Calculated properties

hybrid DFT (HSE06) gives oxygen-doped wurtzite GaN (6.25% of the anion sites) with 2.08% compensating cation vacancies (Ga47N45O3 supercell, zero stress) (remark: the same calculation in r2SCAN+rVV10 missed its lab check) an ion-clamped dielectric constant perpendicular to c of 4.95 and an ε∞ parallel to c of 5.07.
hybrid DFT (HSE06) gives Al0.67Sc0.33N (wurtzite), B content 8.33% of cation sites (σ = 0, single SQS configuration, Al28Sc16B4N48) (remark: the same calculation in r2SCAN+rVV10 missed its lab check) an ion-clamped dielectric constant perpendicular to c of 4.84 and an ε∞ parallel to c of 5.05.
hybrid DFT (HSE06) predicts that Zn/Ge co-substituted wurtzite AlN with cation-site fractions of 25% Zn and 25% Ge (σ = 0, single SQS configuration, Al24Zn12Ge12N48) (remark: the same calculation in r2SCAN+rVV10 missed its lab check) has an ion-clamped dielectric constant perpendicular to c of 4.72 and an ε∞ parallel to c of 4.88.
hybrid DFT (HSE06) gives Sr/Ti co-substituted wurtzite AlN with cation-site fractions of 25% Sr and 25% Ti (σ = 0, single SQS configuration, Al24Sr12Ti12N48) (remark: the same calculation in r2SCAN+rVV10 missed its lab check) an ion-clamped dielectric constant perpendicular to c of 5.28 and an ε∞ parallel to c of 5.34.
DFT (PBEsol) predicts that wurtzite AlN with Zn on 16.7% of the cation sites and Hf on 16.7% of the cation sites ((0001) film at +1% biaxial strain, one quasi-random Al32Zn8Hf8N48 cell) (remark: the same calculation in r2SCAN+rVV10 missed its lab check) has an ion-clamped dielectric constant perpendicular to c of 5.55 and an ε∞ parallel to c of 5.84.
DFT (PBEsol) predicts that oxygen-doped wurtzite Al0.75Sc0.25N (6.25% of the anion sites) with 2.08% compensating cation vacancies ((0001) film, biaxial strain ε = -3%, one quasi-random cation arrangement in an Al35Sc12N45O3 cell) (remark: the same calculation in r2SCAN+rVV10 missed its lab check) has an ion-clamped dielectric constant perpendicular to c of 5.04 and an ε∞ parallel to c of 5.23.
r2SCAN+rVV10 predicts that wurtzite AlN with Sr on 12.5% of the cation sites and Sn on 12.5% of the cation sites (stress-free, one quasi-random Al36Sr6Sn6N48 cell) (remark: this method missed its lab check) has an ion-clamped dielectric constant perpendicular to c of 4.94 and an ε∞ parallel to c of 5.07.
DFT (PBEsol) predicts that wurtzite AlN with Mg on 8.33% of the cation sites and Ti on 8.33% of the cation sites ((0001) film at -2% biaxial strain, one quasi-random Al40Mg4Ti4N48 cell) (remark: the same calculation in r2SCAN+rVV10 missed its lab check) has an ion-clamped dielectric constant perpendicular to c of 4.95 and an ε∞ parallel to c of 5.35.
r2SCAN+rVV10 predicts that titanium-doped wurtzite GaN (18.8% of the cation sites) with 6.25% compensating cation vacancies (σ = 0, single SQS configuration, Ga36Ti9N48) (remark: this method missed its lab check) has an ion-clamped dielectric constant perpendicular to c of 5.78 and an ε∞ parallel to c of 6.02.
r2SCAN+rVV10 gives ZnO (wurtzite), Mg content 16.7% of cation sites ((0001) film, biaxial strain ε = +2%, one quasi-random cation arrangement in a Zn40Mg8O48 cell) (remark: this method missed its lab check) an ion-clamped dielectric constant perpendicular to c of 4.01 and an ε∞ parallel to c of 4.03.
r2SCAN+rVV10 predicts that GaN (wurtzite), Lu content 33.3% of cation sites ((0001) film, biaxial strain ε = -1%, one quasi-random cation arrangement in a Ga32Lu16N48 cell) (remark: this method missed its lab check) has an ion-clamped dielectric constant perpendicular to c of 5.79 and an ε∞ parallel to c of 5.93.
DFT (PBEsol) gives Al0.67Sc0.33N (wurtzite), La content 8.33% of cation sites ((0001) film, biaxial strain ε = +1%, one quasi-random cation arrangement in an Al28Sc16La4N48 cell) (remark: the same calculation in r2SCAN+rVV10 missed its lab check) an ion-clamped dielectric constant perpendicular to c of 5.98 and an ε∞ parallel to c of 6.18.
r2SCAN+rVV10 gives Ca/Si co-substituted wurtzite GaN with cation-site fractions of 4.17% Ca and 4.17% Si (σ = 0, single SQS configuration, Ga44Ca2Si2N48) (remark: this method missed its lab check) an ion-clamped dielectric constant perpendicular to c of 5.37 and an ε∞ parallel to c of 5.52.
r2SCAN+rVV10 predicts that hafnium-doped wurtzite Al0.75Sc0.25N (6.25% of the cation sites) with 2.08% compensating cation vacancies ((0001) film, biaxial strain ε = -1%, one quasi-random cation arrangement in an Al32Sc12Hf3N48 cell) (remark: this method missed its lab check) has an ion-clamped dielectric constant perpendicular to c of 4.98 and an ε∞ parallel to c of 5.26.
hybrid DFT (HSE06) gives wurtzite ZnO with Li on 8.33% of the cation sites and In on 8.33% of the cation sites (stress-free, one quasi-random Zn40Li4In4O48 cell) (remark: the same calculation in r2SCAN+rVV10 missed its lab check) an ion-clamped dielectric constant perpendicular to c of 3.72 and an ε∞ parallel to c of 3.78.
DFT (LDA) predicts that Al0.83Sc0.17N (wurtzite), Ga content 16.7% of cation sites (σ = 0, single SQS configuration, Al32Sc8Ga8N48) (remark: the same calculation in r2SCAN+rVV10 missed its lab check) has an ion-clamped dielectric constant perpendicular to c of 5.11 and an ε∞ parallel to c of 5.34.